[harmonic transition-state theory on optB88-vdW//rev-vdW-DF2] Si(CH3)3(OH)* fragmentation step giving Si(CH3)2(OH)* + CH3* on an Mo(110) slab (remark: the same calculation in rev-vdW-DF2 missed its lab check on barriers; the saddle is mainly another motion than the bond's breaking): log10 of the forward rate coefficient in s⁻¹ at 200 °C = 3.4, log10 of the forward rate coefficient in s⁻¹ at 300 °C = 4.7, log10 of the forward rate coefficient in s⁻¹ at 400 °C = 5.7, log10 k_b (s⁻¹ per site, unit coverages) at 300 °C = -0.7, log10 of the fraction of gas-phase collisions with the surface that lead to reaction at 300 °C = -2.8
[harmonic transition-state theory on r²SCAN+rVV10//rev-vdW-DF2] the reaction Al(CH3)2ClF* → Al(CH3)ClF* + CH3* on Al-terminated Al3Ta(110) (remark: the same calculation in rev-vdW-DF2 missed its lab check on barriers): log10 of the forward rate coefficient in s⁻¹ at 200 °C = 2.2, log10 of the forward rate coefficient in s⁻¹ at 300 °C = 3.8, log10 of the forward rate coefficient in s⁻¹ at 400 °C = 4.9, log10 k_b (s⁻¹ per site, unit coverages) at 300 °C = 1.3
[harmonic transition-state theory on rev-vdW-DF2] reaction Rh(acac)* + H* → Rh* + Hacac* on Al/Rh-terminated RhAl(110), Hacac: acetylacetone (enol), acac: acetylacetonate (remark: this method missed its lab check on barriers; a much lower path may exist; an earlier saddle may be higher): log10 k_fwd (s⁻¹ per site, unit coverages) at 200 °C = -4.4, log10 k_fwd (s⁻¹ per site, unit coverages) at 300 °C = -1.2, log10 k_fwd (s⁻¹ per site, unit coverages) at 400 °C = 1.1, log10 k_b (s⁻¹ per site, unit coverages) at 300 °C = 8.9
[harmonic transition-state theory on r²SCAN+rVV10//rev-vdW-DF2] reaction tmm* + O* → CH2C(CH)CH2* + OH* on Ru(10-15), tmm: trimethylenemethane (remark: the same calculation in rev-vdW-DF2 missed its lab check on barriers): log10 k_fwd (s⁻¹ per site, unit coverages) at 200 °C = -3.0, log10 k_fwd (s⁻¹ per site, unit coverages) at 300 °C = -0.1, log10 k_fwd (s⁻¹ per site, unit coverages) at 400 °C = 1.9, log10 k_b (s⁻¹ per site, unit coverages) at 300 °C = -1.2
[harmonic transition-state theory on optB88-vdW//rev-vdW-DF2] Ta(NH3)Br2* decomposition to TaBr2* and NH3* over the N-terminated (10-11) facet of epsilon-TaN (remark: the same calculation in rev-vdW-DF2 missed its lab check on barriers): log10 of the forward rate coefficient in s⁻¹ at 200 °C = 6.1, log10 of the forward rate coefficient in s⁻¹ at 300 °C = 7.2, log10 of the forward rate coefficient in s⁻¹ at 400 °C = 7.9, log10 k_b (s⁻¹ per site, unit coverages) at 300 °C = 4.5
[harmonic transition-state theory on r²SCAN+rVV10//rev-vdW-DF2] elementary step NH3* + Cl* → NH2* + HCl* on Hf/N-terminated HfN(100) (remark: the same calculation in rev-vdW-DF2 missed its lab check on barriers; the program warned about an electronic state; freeing the products takes more than this barrier; a lower minimum lies just before the saddle; a reactant or product has no intact minimum): log10 k_fwd (s⁻¹ per site, unit coverages) at 200 °C = -8.6, log10 k_fwd (s⁻¹ per site, unit coverages) at 300 °C = -5.0, log10 k_fwd (s⁻¹ per site, unit coverages) at 400 °C = -2.4
[harmonic transition-state theory on RPBE//rev-vdW-DF2] reaction H2O* + O* → 2 OH* on Mo/Si-terminated tetragonal MoSi2(110) (remark: a lower minimum lies just before the saddle): log10 k_fwd (s⁻¹ per site, unit coverages) at 200 °C = 9.0, log10 k_fwd (s⁻¹ per site, unit coverages) at 300 °C = 9.4, log10 k_fwd (s⁻¹ per site, unit coverages) at 400 °C = 9.7
[harmonic transition-state theory on rev-vdW-DF2] surface reaction CH2CHCH(CH2)O_ads → CH2CHCHCH2_ads + O_ads on single-crystal Ir(111) (remark: this method missed its lab check on barriers): log10 of the forward rate coefficient in s⁻¹ at 200 °C = 2.7, log10 of the forward rate coefficient in s⁻¹ at 300 °C = 4.6, log10 of the forward rate coefficient in s⁻¹ at 400 °C = 5.9, log10 k_b (s⁻¹ per site, unit coverages) at 300 °C = 0.5
[harmonic transition-state theory on r²SCAN+rVV10//rev-vdW-DF2] surface reaction CH2CNHC_ads → CH2CNC_ads + H_ads on single-crystal Co(0001) (remark: the same calculation in rev-vdW-DF2 missed its lab check on barriers): log10 of the forward rate coefficient in s⁻¹ at 200 °C = 2.1, log10 of the forward rate coefficient in s⁻¹ at 300 °C = 4.0, log10 of the forward rate coefficient in s⁻¹ at 400 °C = 5.4, log10 k_b (s⁻¹ per site, unit coverages) at 300 °C = 2.5
[harmonic transition-state theory on rev-vdW-DF2] the reaction SiFN(CH3)2* → SiN(CH3)2* + F* on Si-terminated tetragonal WSi2(112) (remark: this method missed its lab check on barriers): log10 of the forward rate coefficient in s⁻¹ at 200 °C = 5.0, log10 of the forward rate coefficient in s⁻¹ at 300 °C = 6.5, log10 of the forward rate coefficient in s⁻¹ at 400 °C = 7.6, log10 k_b (s⁻¹ per site, unit coverages) at 300 °C = 4.2
[harmonic transition-state theory on rev-vdW-DF2] *CH2CCHCHCHCHCHCH → *CHCHCHCHCHCHCCH + *H on theta-CuAl2(001) (Al-terminated) (remark: this method missed its lab check on barriers): log10 of the forward rate coefficient in s⁻¹ at 200 °C = -4.0, log10 of the forward rate coefficient in s⁻¹ at 300 °C = -1.0, log10 of the forward rate coefficient in s⁻¹ at 400 °C = 1.1, log10 k_b (s⁻¹ per site, unit coverages) at 300 °C = 1.4
[harmonic transition-state theory on r²SCAN+rVV10//rev-vdW-DF2] the reaction CH3CHCH* → CH3CCH* + H* on Cu(111) (remark: the same calculation in rev-vdW-DF2 missed its lab check on barriers): log10 of the forward rate coefficient in s⁻¹ at 200 °C = 6.2, log10 of the forward rate coefficient in s⁻¹ at 300 °C = 7.3, log10 of the forward rate coefficient in s⁻¹ at 400 °C = 8.2, log10 k_b (s⁻¹ per site, unit coverages) at 300 °C = 5.8
[harmonic transition-state theory on rev-vdW-DF2] *PH3 → *PH2 + *H on the Co/Si-terminated CoSi(100) facet (remark: this method missed its lab check on barriers; the saddle is mainly another motion than the bond's breaking): log10 of the forward rate coefficient in s⁻¹ at 200 °C = 4.2, log10 of the forward rate coefficient in s⁻¹ at 300 °C = 5.7, log10 of the forward rate coefficient in s⁻¹ at 400 °C = 6.7, log10 k_b (s⁻¹ per site, unit coverages) at 300 °C = 7.4, log10 of the fraction of gas-phase collisions with the surface that lead to reaction at 300 °C = 0.0
[harmonic transition-state theory on optB88-vdW//rev-vdW-DF2] splitting of surface-bound MoONCl into surface-bound MoOCl and one nitrogen adatom on the (001) face of beta-Mo2N terminated by molybdenum and nitrogen (remark: the same calculation in rev-vdW-DF2 missed its lab check on barriers): log10 of the forward rate coefficient in s⁻¹ at 200 °C = 0.3, log10 of the forward rate coefficient in s⁻¹ at 300 °C = 2.5, log10 of the forward rate coefficient in s⁻¹ at 400 °C = 4.0, log10 k_b (s⁻¹ per site, unit coverages) at 300 °C = 0.6
[harmonic transition-state theory on rev-vdW-DF2] elementary step *Al(CH3CH(CH2)CH3)3Cl → *Al(CH3CH(CH2)CH3)3 + *Cl over the Al-terminated RuAl (100) facet (remark: this method missed its lab check on barriers): log10 of the forward rate coefficient in s⁻¹ at 200 °C = 4.1, log10 of the forward rate coefficient in s⁻¹ at 300 °C = 5.7, log10 of the forward rate coefficient in s⁻¹ at 400 °C = 6.9, log10 k_b (s⁻¹ per site, unit coverages) at 300 °C = 6.2
[harmonic transition-state theory on rev-vdW-DF2] *HCN → *CN + *H on the Al/Sc-terminated Al3Sc(111) facet (remark: this method missed its lab check on barriers): log10 of the forward rate coefficient in s⁻¹ at 200 °C = 3.1, log10 of the forward rate coefficient in s⁻¹ at 300 °C = 4.9, log10 of the forward rate coefficient in s⁻¹ at 400 °C = 6.2, log10 of the fraction of gas-phase collisions with the surface that lead to reaction at 300 °C = 0.0
[harmonic transition-state theory on rev-vdW-DF2] fragmentation of surface-bound RhCl(CO) into surface-bound RhCl and CO on the (111) face of rhodium initially covered by 6.0 CO/nm², 1.01 nm² surface supercell (remark: this method missed its lab check on clean surfaces' barriers; only an estimate, as no saddle converged; may be too fast, as any rise to the separated fragments isn't counted): log10 of the forward rate coefficient in s⁻¹ at 200 °C = 4.5, log10 of the forward rate coefficient in s⁻¹ at 300 °C = 6.0, log10 of the forward rate coefficient in s⁻¹ at 400 °C = 7.0
[harmonic transition-state theory on optB88-vdW//rev-vdW-DF2] *CH2CH → *CH2C + *H on the Al/Ni-terminated NiAl(110) facet (remark: the same calculation in rev-vdW-DF2 missed its lab check on barriers): log10 of the forward rate coefficient in s⁻¹ at 200 °C = 8.3, log10 of the forward rate coefficient in s⁻¹ at 300 °C = 9.2, log10 of the forward rate coefficient in s⁻¹ at 400 °C = 9.8, log10 k_b (s⁻¹ per site, unit coverages) at 300 °C = 8.2
[harmonic transition-state theory on r²SCAN+rVV10//rev-vdW-DF2] step in which adsorbed CH3CH(CH2)NC and adsorbed O react to give adsorbed CH3C(CH2)NC and adsorbed OH on Ni(111) (remark: the same calculation in rev-vdW-DF2 missed its lab check on barriers): log10 k_fwd (s⁻¹ per site, unit coverages) at 200 °C = 4.6, log10 k_fwd (s⁻¹ per site, unit coverages) at 300 °C = 6.0, log10 k_fwd (s⁻¹ per site, unit coverages) at 400 °C = 7.0, log10 k_b (s⁻¹ per site, unit coverages) at 300 °C = 2.3
[harmonic transition-state theory on RPBE//rev-vdW-DF2] *SiH2Cl → *SiH2 + *Cl on the Co/Si-terminated CoSi2(110) facet: log10 of the forward rate coefficient in s⁻¹ at 200 °C = 6.2, log10 of the forward rate coefficient in s⁻¹ at 300 °C = 7.4, log10 of the forward rate coefficient in s⁻¹ at 400 °C = 8.2, log10 k_b (s⁻¹ per site, unit coverages) at 300 °C = 8.3
[harmonic transition-state theory on RPBE//rev-vdW-DF2] reaction Al(C2H5)2(EtCp)* → Al(C2H5)(EtCp)* + C2H5* on Al/Co-terminated CoAl(110): log10 of the forward rate coefficient in s⁻¹ at 200 °C = 12.3, log10 of the forward rate coefficient in s⁻¹ at 300 °C = 12.4, log10 of the forward rate coefficient in s⁻¹ at 400 °C = 12.4, log10 of the fraction of gas-phase collisions with the surface that lead to reaction at 300 °C = -3.9
[harmonic transition-state theory on r²SCAN+rVV10//rev-vdW-DF2] dissociation of adsorbed CH3C(CH3)O into adsorbed CH3CCH3 and adsorbed O on the Si-terminated (021) surface of C49-TiSi2 (indexed with a < c < b) (remark: the same calculation in rev-vdW-DF2 missed its lab check on barriers; the surface itself rearranges): log10 of the forward rate coefficient in s⁻¹ at 200 °C = 8.6, log10 of the forward rate coefficient in s⁻¹ at 300 °C = 9.5, log10 of the forward rate coefficient in s⁻¹ at 400 °C = 10.1
[harmonic transition-state theory on RPBE//rev-vdW-DF2] reaction Ti(CH3)* → Ti* + CH3* on Al-terminated Al3Ti(110): log10 of the forward rate coefficient in s⁻¹ at 200 °C = 3.7, log10 of the forward rate coefficient in s⁻¹ at 300 °C = 5.4, log10 of the forward rate coefficient in s⁻¹ at 400 °C = 6.6, log10 k_b (s⁻¹ per site, unit coverages) at 300 °C = 8.5
[harmonic transition-state theory on RPBE//rev-vdW-DF2] reaction Ir(Me-amd)(CO)2* → Ir(CO)2* + Me-amd* on Al/Ir-terminated IrAl(110), Me-amd: N,N'-dimethylacetamidinate: log10 of the forward rate coefficient in s⁻¹ at 200 °C = 10.7, log10 of the forward rate coefficient in s⁻¹ at 300 °C = 11.0, log10 of the forward rate coefficient in s⁻¹ at 400 °C = 11.3, log10 k_b (s⁻¹ per site, unit coverages) at 300 °C = 4.0, log10 of the fraction of gas-phase collisions with the surface that lead to reaction at 300 °C = -2.4
[harmonic transition-state theory on optB88-vdW//rev-vdW-DF2] the reaction SiClCH3* → SiCH3* + Cl* on Si-terminated NbSi2(10-12) (remark: the same calculation in rev-vdW-DF2 missed its lab check on barriers; only an estimate, as no saddle converged): log10 of the forward rate coefficient in s⁻¹ at 200 °C = 9.8, log10 of the forward rate coefficient in s⁻¹ at 300 °C = 10.3, log10 of the forward rate coefficient in s⁻¹ at 400 °C = 10.6, log10 k_b (s⁻¹ per site, unit coverages) at 300 °C = 3.8